crystal, case, functional, remark, result
*CH2C(O)O + *O → *CHC(O)O + *OH on Ir(100), -, harmonic transition-state theory on RPBE//rev-vdW-DF2, -, "log10 of the site-normalized forward rate constant in s⁻¹ at unit coverages, 200 °C 0.9; log10 of the site-normalized forward rate constant in s⁻¹ at unit coverages, 300 °C 3.0; log10 of the site-normalized forward rate constant in s⁻¹ at unit coverages, 400 °C 4.5; log10 kb (s⁻¹ per site, unit coverages) at 300 °C -1.2"
CH3CH2I(ads) → CH3CHI(ads) + H(ads) on Ru(0001) at a CO precoverage of 9.8 nm⁻², slab area 1.02 × 10⁻¹⁴ cm² per cell, harmonic transition-state theory on rev-vdW-DF2, this method missed its lab check on clean surfaces' barriers; further bonds break past the saddle, log10 k_fwd (s⁻¹) at 200 °C 1.0; log10 k_fwd (s⁻¹) at 300 °C 2.9; log10 k_fwd (s⁻¹) at 400 °C 4.3
reaction BH3* → BH2* + H* on Rh(111) precovered with 1.3 hfac per nm², "1.57 nm² cell, hfac: hexafluoroacetylacetonate", harmonic transition-state theory on r2SCAN+rVV10//rev-vdW-DF2, the same calculation in rev-vdW-DF2 missed its lab check on clean surfaces' barriers; the slab's lower magnetic state isn't used, "log10 k_fwd (s⁻¹) at 200 °C 12.4; log10 k_fwd (s⁻¹) at 300 °C 12.7; log10 k_fwd (s⁻¹) at 400 °C 12.9; log10 kb (s⁻¹ per site, unit coverages) at 300 °C 11.5"